Al₂ZnNi₃ in #164 by r2SCAN meta-GGA -> formation enthalpy -0.53 eV per atom
AlMg₂SbO₆ in #146 by r2SCAN meta-GGA -> formation enthalpy -2.62 eV per atom
Fe₂K₆O₅ in #8 by r2SCAN meta-GGA -> formation enthalpy -1.46 eV per atom
LaRbO₂ in #166 by HSE06 hybrid DFT -> formation enthalpy -2.65 eV per atom
SrPt2 in P6/mmm by DFT (PBE) -> formation enthalpy -0.76 eV per atom
FeNa₂O₃ in #70 by r2SCAN+U -> formation enthalpy -1.64 eV per atom
LaNa₃I₃Br₃ in #146 by r2SCAN+rVV10 -> formation enthalpy -1.74 eV per atom
YbBa₂SbO₆ in #225 by r2SCAN meta-GGA -> formation enthalpy -2.85 eV per atom
IrBa₃Si₃N₃ in #176 by r2SCAN meta-GGA -> formation enthalpy -0.62 eV per atom
Mn₂CoO₄ in #10 by r2SCAN+rVV10 -> formation enthalpy -1.78 eV per atom
Na₃SeS₂ in #189 by HSE06 hybrid DFT -> formation enthalpy -0.91 eV per atom
TiCrO₃ in #2 by r2SCAN+U -> formation enthalpy -2.75 eV per atom
InCo₄O₈ in #216 by r2SCAN+U -> formation enthalpy -1.20 eV per atom
Fe₃TlK₂O₆ in #1 by r2SCAN meta-GGA -> formation enthalpy -1.59 eV per atom
CrNiLiF₆ in #102 by DFT (PBE) -> formation enthalpy -2.42 eV per atom
ReCo₂O₆ in #136 by r2SCAN meta-GGA -> formation enthalpy -1.48 eV per atom
Li5Mg2Bi3 in Imm2 by HSE06 hybrid DFT -> formation enthalpy -0.57 eV per atom
FeVH in #51 by r2SCAN meta-GGA -> formation enthalpy -0.07 eV per atom
Ni₂Rb₂F₉ in #221 by r2SCAN+U -> formation enthalpy -2.13 eV per atom
YErN₂ in #166 by r2SCAN+rVV10 -> formation enthalpy -2.09 eV per atom
CaBaO₂ in #194 by HSEsol -> formation enthalpy -2.81 eV per atom
La₂LiSbO₆ in #14 by r2SCANh -> formation enthalpy -2.88 eV per atom
VOF₂ in #46 by DFT (PBE) -> formation enthalpy -2.73 eV per atom
BiTiZr in #139 by r2SCAN meta-GGA -> formation enthalpy -0.36 eV per atom
Ba₂LiAs in #194 by DFT (PBE) -> formation enthalpy -0.69 eV per atom
Os₂USi₂ in #139 by r2SCAN meta-GGA -> formation enthalpy -0.68 eV per atom
AlO₂H in #24 by DFT (PBE) -> formation enthalpy -2.14 eV per atom [experiment: AlO2H (boehmite, Cmcm): formation enthalpy = -990.4 kJ/mol (298.15 K)]
PdCsCl₃ in #194 by r2SCAN+rVV10 -> formation enthalpy -1.40 eV per atom
Hf₂LaRbO₆ in #121 by r2SCAN meta-GGA -> formation enthalpy -3.48 eV per atom
MnGa2Se4 in I-4 by r2SCAN meta-GGA -> formation enthalpy -0.79 eV per atom
TaTe₂ in #11 by r2SCAN+rVV10 -> formation enthalpy -0.39 eV per atom
SnCaF₆ in #148 by r2SCAN+U -> formation enthalpy -3.34 eV per atom